Computed values

- O7 Ti1 V2 in Pa-3: r²SCAN+U+rVV10 bulk modulus K 58 GPa
- Ba2 Ga2 Ge1 N8 P2 in Pmn21: r²SCAN+rVV10 bulk modulus K 147 GPa
- Mn3 O8 Pb2 in P213: r2SCAN bulk modulus K 98 GPa
- C3 Cl8 Hf3 Ta1 V3 in P3m1: r2SCAN bulk modulus K 32 GPa
- ordered Cd0.5Zn0.5Br2 in I41cd: r2SCAN bulk modulus K 7 GPa
- gallium antimonate (GaSbO4) in P21/c: r2SCAN bulk modulus K 205 GPa
- Lu1 O4 Sm1 in Cm: r2SCAN bulk modulus K 155 GPa
- ordered Sb2Se2.5S0.5 in R3m: r²SCAN+rVV10 bulk modulus K 36 GPa
- Ca2(O2)F2 in C2/c: r²SCAN+rVV10 bulk modulus K 98 GPa
- MgTi2N3 in C2/m: PBEsol bulk modulus K 246 GPa
- Ni2SnAs in P-6m2: r2SCAN bulk modulus K 137 GPa
- Al1 C1 N1 Si1 in P3m1: r²SCAN+rVV10 bulk modulus K 219 GPa